Computed values

1. IGZO (InGaZnO4) (P2/m), Al_Ga–F_i complex, ordered cations, spin moment of 2 μB in the +1 charge state and 1 μB in the 0 charge state: r²SCAN (remark: the same atoms are lower as another defect; one charge would lose its carrier to a band; such values missed their lab check) effective phonon energy at charge +1, +1/0 configuration coordinate 18 meV, relaxation energy in charge state 0, from the equilibrium geometry of charge state +1 0.49 eV, Huang–Rhys factor on the q = 0 potential energy surface, starting from the q = +1 structure 12, effective phonon energy at charge 0, +1/0 configuration coordinate 26 meV
2. wurtzite gallium(III) nitride, P_N–V_N complex, spin state with total moment 1 μB for defect charge +2 and 0 μB for defect charge +1: r²SCAN (remark: one charge is never the lowest (negative U); one charge would lose its carrier to a band; such values missed their lab check) effective phonon energy at charge +2, +2/+1 configuration coordinate 20 meV, relaxation energy in charge state +1, from the equilibrium geometry of charge state +2 0.75 eV, Huang–Rhys factor on the q = +1 potential energy surface, starting from the q = +2 structure 27, effective phonon energy at charge +1, +2/+1 configuration coordinate 24 meV, spectral width of the emission at T = 0 K (e⁻ capture, initial q = +2) 0.39 eV